{"formula": "BaIrNiCu", "sg": "R3m", "xc": "r2SCAN+rVV10", "density of states within about 0.2 eV of the Fermi level [states/eV per atom]": 0.513, "mean Fermi velocity [10⁵ m/s]": 3.137}
{"formula": "MgAgZn2", "sg": "I4/mmm", "xc": "HSE12", "density of states within about 0.2 eV of the Fermi level [states/eV per atom]": 0.221, "mean Fermi velocity [10⁵ m/s]": 11.91}
{"formula": "Sc2PSe", "sg": "P4/mmm", "case": "on the lattice of Sc2AsSe", "xc": "WC", "density of states within about 0.2 eV of the Fermi level [states/eV per atom]": 0.413, "mean Fermi velocity [10⁵ m/s]": 6.029}
{"formula": "In3Se2S2", "sg": "C2/m", "case": "-3% biaxial strain in the (001) plane", "xc": "LDA", "density of states within about 0.2 eV of the Fermi level [states/eV per atom]": 0.177, "energy relative to the unstrained cell [meV/atom]": 15.21, "mean in-plane stress, positive in tension [GPa]": -3.672}
{"formula": "L1₂-ordered Pd3Ag", "xc": "HSE06", "density of states within about 0.2 eV of the Fermi level [states/eV per atom]": 0.759}
{"formula": "NbW2", "sg": "C2/m", "xc": "r2SCAN", "density of states within about 0.2 eV of the Fermi level [states/eV per atom]": 0.443}
{"formula": "ZrVCSi", "sg": "P-3m1", "case": "at the lattice parameters of TiVCSi", "xc": "optB88-vdW", "density of states within about 0.2 eV of the Fermi level [states/eV per atom]": 0.411}
{"formula": "fluorite-type cobalt disilicide", "sg": "Fm-3m", "case": "(001) biaxial strain, ε = -1%", "xc": "LAK", "density of states within about 0.2 eV of the Fermi level [states/eV per atom]": 0.329, "mean Fermi velocity [10⁵ m/s]": 7.680, "energy relative to the unstrained cell [meV/atom]": 1.437, "mean in-plane stress, positive in tension [GPa]": -1.836}
{"formula": "ZrIn2Si", "sg": "I4/mmm", "xc": "PBEsol", "density of states within about 0.2 eV of the Fermi level [states/eV per atom]": 0.526, "mean Fermi velocity [10⁵ m/s]": 5.317, "shear modulus (Hill average) [GPa]": 45.88, "Young's modulus (Hill average) [GPa]": 119.2, "elastic constant C11 [GPa]": 164.6, "elastic constant C12 [GPa]": 106.7}
{"formula": "orthorhombic black phosphorus", "case": "+4.5% shear, axes [100] and [001]", "xc": "LDA", "density of states within about 0.2 eV of the Fermi level [states/eV per atom]": 0.059, "energy relative to the unstrained cell [meV/atom]": 9.071, "shear stress [GPa]": 3.607}
{"formula": "Ti2Pt2Au2InAl", "sg": "P-4m2", "xc": "PBEsol", "density of states within about 0.2 eV of the Fermi level [states/eV per atom]": 0.572, "shear modulus (Hill average) [GPa]": 30.99, "Young's modulus (Hill average) [GPa]": 87.42, "elastic constant C11 [GPa]": 229.1, "elastic constant C12 [GPa]": 103.6, "elastic constant C13 [GPa]": 154.4}
{"formula": "Cu2CdVS2Se2", "sg": "Fmm2", "case": "at the lattice parameters of Cu2CdSnS2Se2", "xc": "MS-PBEl", "density of states within about 0.2 eV of the Fermi level [states/eV per atom]": 0.446, "spin polarisation near the Fermi level [%]": 90.16, "largest spin moment on one atom [μB]": 1.566}
{"formula": "BaIn2Sb", "sg": "P4mm", "xc": "SCAN+rVV10", "density of states within about 0.2 eV of the Fermi level [states/eV per atom]": 0.247, "mean Fermi velocity [10⁵ m/s]": 6.337}
{"formula": "theta-Al2Cu", "xc": "SCAN", "density of states within about 0.2 eV of the Fermi level [states/eV per atom]": 0.329}
{"formula": "ZrTiNi2Ge4", "sg": "P4mm", "case": "pressurized to 15 GPa", "xc": "MS0", "remark": "doubtful: the cell isn't fully relaxed", "density of states within about 0.2 eV of the Fermi level [states/eV per atom]": 0.611}
{"formula": "LiBeAs", "sg": "P-6m2", "xc": "r2SCAN", "density of states within about 0.2 eV of the Fermi level [states/eV per atom]": 0.172, "mean Fermi velocity [10⁵ m/s]": 13.00}
{"formula": "Sc3SiC", "sg": "Pm-3m", "xc": "OFR2", "density of states within about 0.2 eV of the Fermi level [states/eV per atom]": 0.457}
{"formula": "ordered TaGe0.5Si1.5", "sg": "C2", "xc": "LDA", "density of states within about 0.2 eV of the Fermi level [states/eV per atom]": 0.288}
{"formula": "VMo7", "sg": "P4/mmm", "xc": "SOGGA11", "density of states within about 0.2 eV of the Fermi level [states/eV per atom]": 0.597}
{"formula": "Sc3C2", "sg": "P-3m1", "case": "pressurized to 15 GPa", "xc": "WC", "density of states within about 0.2 eV of the Fermi level [states/eV per atom]": 0.347}
{"formula": "ScAu2Sb", "sg": "I4/mmm", "xc": "LDA", "density of states within about 0.2 eV of the Fermi level [states/eV per atom]": 0.389, "mean Fermi velocity [10⁵ m/s]": 7.435}
{"formula": "PtPdIn", "sg": "C2/m", "xc": "HSE06", "density of states within about 0.2 eV of the Fermi level [states/eV per atom]": 0.239}
{"formula": "ZrAgPdAu", "sg": "Pmmm", "case": "at the lattice parameters of ZrRhPdAu", "xc": "PBEsol", "density of states within about 0.2 eV of the Fermi level [states/eV per atom]": 1.386, "mean Fermi velocity [10⁵ m/s]": 2.236}
{"formula": "TiAl", "sg": "Fd-3m", "xc": "r2SCAN+SOC", "density of states within about 0.2 eV of the Fermi level [states/eV per atom]": 0.897, "largest spin moment on one atom [μB]": 1.097, "largest orbital moment on one atom, in size [μB]": 0.010}
{"formula": "Y4Ru3Pd", "sg": "P4/mmm", "xc": "r2SCAN", "density of states within about 0.2 eV of the Fermi level [states/eV per atom]": 0.497}
{"formula": "Ti2Ni", "sg": "I4/mmm", "case": "(001) biaxial strain, ε = +1.2%", "xc": "r2SCAN+rVV10", "density of states within about 0.2 eV of the Fermi level [states/eV per atom]": 0.678, "mean Fermi velocity [10⁵ m/s]": 3.816, "energy relative to the unstrained cell [meV/atom]": 2.592, "mean in-plane stress, positive in tension [GPa]": 2.483}
{"formula": "VW3", "sg": "P4/mmm", "xc": "vdW-DF3-opt2", "density of states within about 0.2 eV of the Fermi level [states/eV per atom]": 0.404, "mean Fermi velocity [10⁵ m/s]": 7.136}
{"formula": "iron palladium (FePd)", "sg": "I4_1/amd", "case": "+1% biaxial strain parallel to (001), zero out-of-plane strain", "xc": "r2SCAN", "density of states within about 0.2 eV of the Fermi level [states/eV per atom]": 0.920, "mean Fermi velocity [10⁵ m/s]": 3.107, "spin polarisation near the Fermi level [%]": -72.56, "largest spin moment on one atom [μB]": 3.299, "energy relative to the unstrained cell [meV/atom]": 3.264, "mean in-plane stress, positive in tension [GPa]": 3.654, "measured": "unstrained FePd (CuAu (L1_0) type, ordered, P4/mmm): ordered moment = 2.9 μB (for Fe, extrapolated to 0 K, neutron diffraction and magnetization)"}
{"formula": "MoAs2", "sg": "C2/m", "case": "+6.75% shear strain between [001] and [010]", "xc": "WC", "density of states within about 0.2 eV of the Fermi level [states/eV per atom]": 0.341}
{"formula": "Hf3TiIn", "sg": "Imm2", "case": "+3% axial strain along [100] at fixed cross-section", "xc": "HSE06", "density of states within about 0.2 eV of the Fermi level [states/eV per atom]": 0.596, "energy relative to the unstrained cell [meV/atom]": 9.981, "uniaxial stress, positive in tension [GPa]": 4.830}
{"formula": "Ga2Al2N3Sb", "sg": "Cmm2", "xc": "LDA", "density of states within about 0.2 eV of the Fermi level [states/eV per atom]": 0.327}
{"formula": "Zn3SSe2", "sg": "Immm", "xc": "PBEsol+D3(BJ)", "density of states within about 0.2 eV of the Fermi level [states/eV per atom]": 0.286}